r2SCAN with HSE06 band edges run on Cu2GaAlSe2S2 (C2), point defect Mn_Cu, at (0, 0, 0) on Wyckoff site 2a, growth optimized to form this defect finished: formation energy at the VBM for charge state +1 = -0.60 eV, formation energy at the VBM for charge state 0 = 1.53 eV
r2SCAN with HSE06 band edges run on Ag2MgGeO4 (I-4), Co on Mg's site, in equilibrium with the phases into which the crystal would decompose (remark: further charges may be stable) finished: formation energy at the VBM for charge state +2 = 0.13 eV, formation energy at the VBM for charge state +1 = -0.29 eV
r2SCAN with HSE06 band edges run on Wadsley–Roth Nb9O21(PO4) (I-4), point defect Ti_Nb, Wyckoff site 8g, x = 0.11, y = 0.22, z = -0.01, growth conditions minimizing the defect's E_form (remark: By its imaginary polar vibration the perfect crystal would distort at 0 K, and these numbers are for the undistorted form) finished: formation energy at the VBM for charge state +2 = -1.13 eV, formation energy at the VBM for charge state -1 = 2.73 eV
r2SCAN with HSE06 band edges run on AgBiCr2O8 (silver bismuth chromium oxide) (I-4), point defect Gd_Bi, equilibrated with the crystal's decomposition phases (remark: further charges may be stable; By its imaginary polar vibration the perfect crystal would distort at 0 K, and these numbers are for the undistorted form) finished: formation energy at the VBM for charge state 0 = 0.09 eV
r2SCAN with HSE06 band edges run on barium nitride hydride (R-3m), point defect Ba_i, defect formation energy minimized over growth conditions finished: formation energy at the VBM for charge state +2 = -0.17 eV, formation energy at the VBM for charge state +1 = 1.28 eV, formation energy at the VBM for charge state 0 = 2.93 eV, formation energy at the VBM for charge state -1 = 5.12 eV, formation energy at the VBM for charge state -2 = 7.18 eV
r2SCAN+rVV10 with HSE06 band edges run on SnGe7Te8 (R3m), point defect Te_Sn, defect formation energy minimized over growth conditions finished: formation energy at the VBM for charge state 0 = 1.27 eV, formation energy at the VBM for charge state -2 = 1.36 eV
r2SCAN with HSE06 band edges run on Sr3Ge2B6O16 (P-1), point defect Sb_Ge, defect formation energy minimized over growth conditions finished: formation energy at the VBM for charge state +1 = -1.03 eV, formation energy at the VBM for charge state 0 = 2.09 eV
r2SCAN+rVV10 with HSE06 band edges run on TaOI2 (C2/m), F on O's site, in equilibrium with the phases into which the crystal would decompose (remark: further charges may be stable) finished: formation energy at the VBM for charge state 0 = 0.63 eV
r2SCAN with HSE06 band edges run on KNaLaNbO5 (P4/nmm), point defect Ti_Nb, defect formation energy minimized over growth conditions (remark: further charges may be stable) finished: formation energy at the VBM for charge state +1 = -0.06 eV, formation energy at the VBM for charge state 0 = 0.93 eV, formation energy at the VBM for charge state -1 = 2.24 eV
r2SCAN+rVV10 with HSE06 band edges run on BaAgScSe3 (barium silver scandium selenide) (P21/m), point defect Gd_Ag, defect formation energy minimized over growth conditions (remark: further charges may be stable) finished: formation energy at the VBM for charge state +2 = 1.85 eV
r2SCAN with HSE06 band edges run on BaZrN2 (barium zirconium nitride) (P4/nmm), point defect N_i, defect formation energy minimized over growth conditions (remark: further charges may be stable) finished: formation energy at the VBM for charge state +3 = 1.04 eV, formation energy at the VBM for charge state +2 = 1.08 eV, formation energy at the VBM for charge state +1 = 1.28 eV
r2SCAN with HSE06 band edges run on Ga2Al2As2O9 (Pbam), point defect Vac_O, Wyckoff position 2c at (0, 0.5, 0), growth conditions giving the defect its lowest formation energy finished: formation energy at the VBM for charge state +1 = 0.62 eV
r2SCAN with HSE06 band edges run on Ta2Pd3Se8 (tantalum palladium selenide) (Pbam), point defect Mo_Ta, defect formation energy minimized over growth conditions (remark: further charges may be stable) finished: formation energy at the VBM for charge state -1 = 2.01 eV
r2SCAN with HSE06 band edges run on NbSbO4 (Pna21), Nb vacancy, in the growth that favours it most finished: formation energy at the VBM for charge state +3 = 3.83 eV, formation energy at the VBM for charge state -5 = 13.48 eV
r2SCAN with HSE06 band edges run on M'-type lutetium tantalate, point defect Ta_i, defect formation energy minimized over growth conditions finished: formation energy at the VBM for charge state +1 = 0.43 eV
r2SCAN with HSE06 band edges run on barium metasilicate (P212121), point defect Fe_Si, defect formation energy minimized over growth conditions finished: formation energy at the VBM for charge state +2 = -1.02 eV, formation energy at the VBM for charge state +1 = -0.41 eV, formation energy at the VBM for charge state 0 = 1.11 eV
r2SCAN with HSE06 band edges run on rosiaite-type calcium metaantimonate, point defect W_Sb, defect formation energy minimized over growth conditions finished: formation energy at the VBM for charge state +1 = -2.17 eV, formation energy at the VBM for charge state 0 = 1.67 eV, formation energy at the VBM for charge state -1 = 6.54 eV
r2SCAN with HSE06 band edges run on LN-type zinc metatitanate, point defect Zn_i, defect formation energy minimized over growth conditions (remark: further charges may be stable) finished: formation energy at the VBM for charge state +1 = -0.62 eV
r2SCAN with HSE06 band edges run on NaY(PO4)F (C2/m), point defect S_F, defect formation energy minimized over growth conditions (remark: further charges may be stable) finished: formation energy at the VBM for charge state +1 = 0.20 eV
r2SCAN with HSE06 band edges run on GaAlN2 (Pmc21), interstitial Al, in the growth that favours it most finished: formation energy at the VBM for charge state +2 = 2.72 eV, formation energy at the VBM for charge state +1 = 5.06 eV, formation energy at the VBM for charge state -1 = 12.95 eV
r2SCAN with HSE06 band edges run on NaVO2F2 (P21), Si on V's site, in the growth that favours it most finished: formation energy at the VBM for charge state +2 = -0.64 eV, formation energy at the VBM for charge state 0 = 2.81 eV, formation energy at the VBM for charge state -1 = 5.58 eV
r2SCAN with HSE06 band edges run on LaBiO4 (C2/c), La on Bi's site, in equilibrium with the phases into which the crystal would decompose finished: formation energy at the VBM for charge state +2 = 0.03 eV
r2SCAN with HSE06 band edges run on Ba7Zr(BO3)6 (R-3), La on Ba's site, site 3a at 0 0 0, in the growth that favours it most (remark: further charges may be stable) finished: formation energy at the VBM for charge state +1 = -3.64 eV, formation energy at the VBM for charge state 0 = 0.70 eV
r2SCAN with HSE06 band edges run on La2MgTiO6 (P21/c), F on O's site, site 4e at 0.33 0.22 0.04, in the growth that favours it most (remark: further charges may be stable) finished: formation energy at the VBM for charge state 0 = 0.63 eV
r2SCAN with HSE06 band edges run on magnesium metagermanate ilmenite, point defect O_i, defect formation energy minimized over growth conditions (remark: further charges may be stable) finished: formation energy at the VBM for charge state +2 = 1.63 eV
r2SCAN with HSE06 band edges run on cubic BaZrO3 (Pm-3m), Ba on Zr's site, in the growth that favours it most (remark: further charges may be stable) finished: formation energy at the VBM for charge state +2 = 3.15 eV, formation energy at the VBM for charge state +1 = 4.49 eV, formation energy at the VBM for charge state 0 = 4.40 eV, formation energy at the VBM for charge state -2 = 7.22 eV
r2SCAN with HSE06 band edges run on Na3VO4·3H2O (R3), point defect Va_O, at (0, 0, 0.81) on Wyckoff site 3a, growth optimized to form this defect (remark: further charges may be stable) finished: formation energy at the VBM for charge state +2 = -3.50 eV
r2SCAN with HSE06 band edges run on Be5Te3Se2 (I-4m2), point defect Te_i, defect formation energy minimized over growth conditions finished: formation energy at the VBM for charge state 0 = 3.47 eV, formation energy at the VBM for charge state -2 = 8.11 eV
r2SCAN with HSE06 band edges run on AgZn2GaO4 (silver zinc gallium oxide) (I-42m), point defect Ga_Zn, equilibrated with the crystal's decomposition phases (remark: further charges may be stable) finished: formation energy at the VBM for charge state +1 = -0.65 eV
r2SCAN with HSE06 band edges run on melilite-type Ba2ZnGe2O7, point defect La_Ba, defect formation energy minimized over growth conditions finished: formation energy at the VBM for charge state +1 = -3.08 eV, formation energy at the VBM for charge state -1 = 5.57 eV
r2SCAN with HSE06 band edges run on La2Ti2SiO9 (C2/m), point defect Nb_Ti, 4i site, fractional coordinates 0.42, 0, 0.55, growth regime where this defect forms most readily (remark: further charges may be stable) finished: formation energy at the VBM for charge state +1 = -3.82 eV
r2SCAN+rVV10 with HSE06 band edges run on SrLaAsSe (R3m), point defect Mn_La, defect formation energy minimized over growth conditions finished: formation energy at the VBM for charge state +3 = 0.93 eV